Calculated properties

crystal, case, theory, remark, result
vacuum-separated ZrO2 (110) slab containing 5 cation planes and constructed from the non-centrosymmetric orthorhombic structure (space group Pca2_1), "polar axis c, bare", HSE06 on r2SCAN+rVV10 geometries, not checked against measurements; the k-mesh can miss a band edge, E_EA from the bulk CB edge on the high-vacuum-level side of the film 1.41 eV; depth of the bulk conduction band minimum below vacuum on the lower-vacuum-level side 1.28 eV
"m-HfO2 (-111) slab in vacuum (P21/c, 5 cation layers)", with 4 × (O replaced by NH) on each face per 44 Å² cell, r2SCAN+rVV10, not checked against measurements; sensitive to the arrangement of H; the k-mesh can miss a band edge, average bulk-based EA of the two surfaces 0.81 eV
vacuum-separated Hf0.5Zr0.5O2 (011) slab containing 8 cation planes and constructed from the non-centrosymmetric orthorhombic structure (space group Pca2_1), "polar axis c, Hf and Zr in alternate planes, with 1 × (OH⁻ added on the positive face and H⁺ added on the negative face) per 37 Å² cell", one-shot HSE06 on r2SCAN+rVV10 orbitals and geometries, not checked against measurements; sensitive to the arrangement of H; the k-mesh can miss a band edge, electron affinity from the bulk CBM at the positive polar surface 2.35 eV; bulk-based EA of the negatively polarized surface 1.10 eV